DFT results

At the LDA level, the (110) surface of SnS2 (space group I-42d) (7.6 Å film) shows an average distance from each atom to its closest neighbor of 2.327 angstrom, a film thickness measured between the outermost atomic centers of 6.293 angstrom and a shortest nearest-neighbor distance of 2.210 angstrom.

According to HSE06@PBE, GeSiN2O (space group No. 8) has a calculated width of the largest electronic gap close to EF of 4.931 eV and a calculated highest occupied to lowest unoccupied eigenvalue gap of 4.931 eV.

According to PBEsol, the (11-20) surface of wurtzite ZnTe (space group P63mc) (6.4 Å film) has a specific surface energy of 0.31 J/m². In experiments on ZnTe (F-43m), the surface energy is 0.56 J/m² ((110) face, fracture energy, fracture experiments).

According to PBE, a sheet of BiSbSe3 (space group No. 160) (1 layer) has a calculated bandgap of 0.71 eV.

At the PBEsol level, In_Sn in SnSeO4 (space group No. 62) (1 in 4) shows a total spin magnetic moment of the cell of 1 μ_B.

According to PBE, the (11-20) face of Cd2PI (space group No. 156) (4.3 Å film) has an ionization energy of 5.54 eV.

According to PBEsol, a neutral Zr vacancy in HfZrO4 (space group I41/a) (24-atom cell, from the pure elements) (remark: doubtful: the cell isn't fully relaxed) has a defect formation energy of 16.57 eV.

According to PET-OMat-S (machine-learned potential), AgCuAs2Te2 (space group Pmn21) has an E_f of -0.01 eV atom⁻¹.